Formula, Case, Method, Remark, ⁷¹Ga quadrupolar coupling constant C_Q [MHz]
amorphous InGaZnO4 quenched at 3 K/ps, "Ga atom (bonded to 4 O; 3.33 Å from the defect) at interstitial H (charge +1; as a hydroxyl; nearest metals Zn at 2.4 Å, Zn at 2.5 Å, In at 2.6 Å, In at 2.8 Å and Ga at 3.3 Å)", HSE06 on r2SCAN geometries, such values missed their lab check; a learned potential made the glass, 22.7